Computed values

tetragonal barium palladium platinum antimonide (BaPdPtSb$_{2}$) [I4/mmm, tetragonal]; DFT (r2SCAN); modulus of rigidity: 34 GPa; tensile modulus: 91 GPa
monoclinic lithium silver iron chloride (Li$_{4}$AgFeCl$_{8}$) [C2/m, monoclinic]; r²SCAN+U; highest magnetic moment on any atom: 4.01 μ_B; saturation magnetization: 0.00 T; energy of the lowest non-ferromagnetic order relative to the ferromagnetic state: -49 meV per magnetic atom
hexagonal gadolinium nickel arsenide (Gd$_{2}$NiAs$_{2}$) [P6$_{3}$/mmc, hexagonal]; DFT (r2SCAN); formation enthalpy: -1.4 eV atom⁻¹
cubic GdNbPt$_{6}$ intermetallic [Fm-3m, cubic]; DFT (r2SCAN); V/N: 16 Å³/atom
NaMn2InS4 [P-3m1]; DFT (r2SCAN); highest magnetic moment on any atom: 4.13 μ_B; saturation magnetization: 0.00 T; energy of the lowest non-ferromagnetic order relative to the ferromagnetic state: -129 meV per magnetic atom
orthorhombic CsMn$_{2}$OP [Cmcm, orthorhombic]; r²SCAN+rVV10; V/N: 22 Å³/atom
Sr2CrOsO6 [Fm-3m]; r²SCAN+U; V/N: 12 Å³/atom
trigonal gadolinium titanium telluride (Gd$_{2}$Ti$_{5}$Te$_{12}$) [P-3, trigonal]; r²SCAN+rVV10; V/N: 29 Å³/atom
orthorhombic vanadium cobalt boride (VCoB$_{2}$) [Pnma, orthorhombic]; DFT (r2SCAN); V/N: 9 Å³/atom
hexagonal europium chloride (EuCl$_{2}$) [P-62m, hexagonal]; r²SCAN+rVV10; D$_{calc}$: 5.08 g/cm³; crystal binding energy relative to isolated atoms: 4.51 eV atom⁻¹; vs lab value: EuCl2 (PbCl2 type, Pnma): density = 4.9 g/cm³ (298 K, X-ray diffraction)
orthorhombic strontium iron indium oxide (Sr$_{2}$FeInO$_{5}$) [Ima2, orthorhombic]; DFT (r2SCAN); V/N: 15 Å³/atom
monoclinic FLi$_{4}$O$_{4}$V [P2$_{1}$, monoclinic]; DFT (r2SCAN); r2SCAN high-frequency relative permittivity: 2.80
triclinic thallium iron oxide (Tl$_{3}$Fe$_{5}$O$_{9}$) [P-1, triclinic]; DFT (r2SCAN); highest magnetic moment on any atom: 3.85 μ_B; saturation magnetization: 0.00 T; energy of the lowest non-ferromagnetic order relative to the ferromagnetic state: -291 meV per magnetic atom
tetragonal manganese aluminum silicide (MnAlSi) [P4/mmm, tetragonal], no spin; DFT (r2SCAN); D$_{calc}$: 5.12 g/cm³; crystal binding energy relative to isolated atoms: 4.05 eV atom⁻¹
B2 YAu [Pm-3m]; DFT (r2SCAN); B$_{0}$: 95 GPa
MnMo2O4 [Cmcm]; r²SCAN+U; D$_{calc}$: 6.48 g/cm³; ΔE vs. competing phases: 72 meV per atom